* amorphous InGaZnO₄ (a-InGaZnO₄), Ga atom (bonded to 4 O; 3.71 Å from the defect) at an O vacancy (charge +2; the missing O was bonded to 2 In, 1 Ga and 1 Zn; nearest metals Zn at 2.5 Å, In at 2.5 Å, Ga at 2.7 Å, In at 2.8 Å and Zn at 3.1 Å): HSE06 on r²SCAN geometries (remark: such values missed their lab check; a learned potential made the glass) ⁷¹Ga quadrupolar coupling constant C_Q 21.8 MHz
* amorphous Ga-Zn-O with Ga:Zn = 5:1, Ga atom (bonded to 4 O; 3.86 Å from the defect) at an O vacancy holding one H (charge +1; as H on metal; the missing O was bonded to 3 Ga; nearest metals Ga at 1.8 Å, Ga at 2.0 Å, Ga at 2.0 Å, Zn at 3.2 Å and Ga at 3.4 Å): LAK on r²SCAN geometries (remark: such values missed their lab check; a learned potential made the glass; includes a lasting rearrangement of the glass) ⁷¹Ga quadrupolar coupling constant C_Q -12.8 MHz
* non-crystalline In–Ga–Zn oxide with [In]:[Ga]:[Zn] = 1:3:2, Ga atom (bonded to 5 O; 3.19 Å from the defect) at interstitial H (charge -1; as H on metal; nearest metals In at 1.8 Å, Ga at 2.7 Å, Ga at 2.7 Å, Zn at 2.8 Å and Zn at 2.9 Å): HSE06 on r²SCAN geometries (remark: such values missed their lab check; a learned potential made the glass; usually not the lowest form at this charge) ⁷¹Ga quadrupolar coupling constant C_Q 15.6 MHz
* non-crystalline In–Ga–Zn oxide with [In]:[Ga]:[Zn] = 2:1:1, Ga atom (bonded to 4 O; 2.35 Å from the defect) at interstitial H (charge +1; as a hydroxyl; nearest metals Ga at 2.3 Å, In at 2.4 Å, Ga at 2.5 Å, Ga at 2.8 Å and In at 3.0 Å): LAK on r²SCAN geometries (remark: such values missed their lab check; a learned potential made the glass) ⁷¹Ga quadrupolar coupling constant C_Q -15.1 MHz
* amorphous In-Ga oxide (In:Ga = 1:2), Ga atom (bonded to 4 O at 1.81 to 1.87 Å), defect-free, quenched sample 2: r2SCAN (remark: such values missed their lab check; a learned potential made the glass) ⁷¹Ga quadrupolar coupling constant C_Q 16.4 MHz, ηQ 0.37
* amorphous Ga-Zn oxide (Ga:Zn = 2:1), Ga atom (bonded to 5 O; to 4 O without the defect; 3.88 Å from the defect) at an O vacancy holding two H (charge 0; as two H on metals; the missing O was bonded to 3 Ga; nearest metals Ga at 1.6 Å, Ga at 2.2 Å, Ga at 3.1 Å, Zn at 3.2 Å and Ga at 3.3 Å): HSE06 on r²SCAN geometries (remark: such values missed their lab check; a learned potential made the glass) ⁷¹Ga quadrupolar coupling constant C_Q -11.0 MHz
* amorphous In-Ga-Zn oxide (In:Ga:Zn = 2:2:1), Ga atom (bonded to 4 O; 3.98 Å from the defect) at interstitial H (charge -1; as H on metal; nearest metals In at 1.9 Å, In at 2.0 Å, Ga at 2.6 Å, Ga at 3.1 Å and In at 3.1 Å): LAK on r²SCAN geometries (remark: such values missed their lab check; a learned potential made the glass; usually not the lowest form at this charge) ⁷¹Ga quadrupolar coupling constant C_Q -12.9 MHz
* amorphous Ga₂O₃ (a-Ga₂O₃), Ga atom (bonded to 4 O; 3.74 Å from the defect) at interstitial H (charge +1; as a hydroxyl; nearest metals Ga at 2.4 Å, Ga at 2.5 Å, Ga at 2.7 Å, Ga at 3.1 Å and Ga at 3.3 Å): r2SCAN (remark: such values missed their lab check; a learned potential made the glass; includes a lasting rearrangement of the glass; the sign means little, as η is near 1) ⁷¹Ga quadrupolar coupling constant C_Q 20.4 MHz, ηQ 0.92
* amorphous In-Ga-Zn oxide (In:Ga:Zn = 2:1:2), Ga atom (bonded to 5 O; to 4 O without the defect; 3.66 Å from the defect) at an O vacancy (charge +2; the missing O was bonded to 2 In, 1 Ga and 1 Zn; nearest metals Zn at 1.9 Å, Ga at 2.0 Å, In at 2.4 Å, In at 2.6 Å and Ga at 3.3 Å): HSE06 on r²SCAN geometries (remark: such values missed their lab check; a learned potential made the glass) ⁷¹Ga quadrupolar coupling constant C_Q -20.0 MHz
* amorphous In-Ga oxide (In:Ga = 1:5), Ga atom (bonded to 4 O at 1.84 to 1.94 Å), defect-free, quenched sample 2: HSE06 on r²SCAN geometries (remark: such values missed their lab check; a learned potential made the glass) ⁷¹Ga quadrupolar coupling constant C_Q 13.0 MHz
* non-crystalline In–Ga–Zn oxide with [In]:[Ga]:[Zn] = 1:2:1, Ga atom (bonded to 4 O; 3.29 Å from the defect) at interstitial H (charge +1; as a hydroxyl; nearest metals Ga at 2.4 Å, In at 2.6 Å, In at 2.7 Å, In at 2.9 Å and In at 3.0 Å): LAK on r²SCAN geometries (remark: such values missed their lab check; a learned potential made the glass) ⁷¹Ga quadrupolar coupling constant C_Q 20.0 MHz
* amorphous In-Ga-O with In:Ga = 3:1, Ga atom (bonded to 4 O; 2.95 Å from the defect) at an O vacancy holding one H (charge +1; as H on metal; the missing O was bonded to 2 In and 1 Ga; nearest metals Ga at 1.8 Å, In at 2.6 Å, In at 2.6 Å, Ga at 2.9 Å and In at 3.6 Å): HSE06 on r²SCAN geometries (remark: such values missed their lab check; a learned potential made the glass; the sign means little, as η is near 1) ⁷¹Ga quadrupolar coupling constant C_Q -9.9 MHz
* non-crystalline In–Ga–Zn oxide with [In]:[Ga]:[Zn] = 1:1:4, Ga atom (bonded to 4 O; 3.88 Å from the defect) at interstitial H (charge -1; as H on metal; nearest metals Zn at 1.6 Å, Zn at 1.7 Å, Zn at 2.9 Å, Ga at 3.2 Å and In at 3.5 Å): r2SCAN (remark: such values missed their lab check; a learned potential made the glass; usually not the lowest form at this charge; includes a lasting rearrangement of the glass) ⁷¹Ga quadrupolar coupling constant C_Q -14.8 MHz, ηQ 0.46
* amorphous In-Ga-Zn oxide (In:Ga:Zn = 1:3:6), Ga atom (bonded to 4 O; 3.96 Å from the defect) at an O vacancy holding one H (charge -1; as H on metal; the missing O was bonded to 1 In, 1 Ga and 1 Zn; nearest metals Ga at 2.1 Å, Zn at 2.3 Å, Zn at 3.1 Å, In at 3.4 Å and Zn at 3.5 Å): r2SCAN (remark: such values missed their lab check; a learned potential made the glass; it may ionize in a larger cell; metals trap two of the electrons, and in HSE06 such forms are almost never as stable as charge +1) ⁷¹Ga quadrupolar coupling constant C_Q -18.4 MHz, ηQ 0.64
* non-crystalline In–Ga–Zn oxide with [In]:[Ga]:[Zn] = 3:1:2, Ga atom (bonded to 5 O; 3.29 Å from the defect) at an O vacancy holding one H (charge -1; as H on metal; the missing O was bonded to 3 In and 1 Zn; nearest metals In at 1.7 Å, In at 2.1 Å, In at 2.5 Å, In at 2.7 Å and Zn at 3.7 Å): LAK on r²SCAN geometries (remark: such values missed their lab check; a learned potential made the glass; it may ionize in a larger cell; metals trap two of the electrons, and in HSE06 such forms are almost never as stable as charge +1) ⁷¹Ga quadrupolar coupling constant C_Q 10.8 MHz